Calculated properties

Crystal; Method; Remark; ΔH(298 K) of reaction [eV]
process that consumes TiF4(g) and 6 SiH3Cl(g) to deposit TiSi2(s) and evolve SiF4(g), 3 SiCl2(g) and 9 H2(g); ωB97M(2) with measured sublimation enthalpies and rev-vdW-DF2's formation energy of the solid; the same calculation in ωB97M-V missed its lab check; 2.09